DFT results

SevenNet-l3i5 (machine-learned potential) run on orthorhombic SnGeSi [Imm2, no. 44] finished: formation energy per atom = 0.1 eV atom⁻¹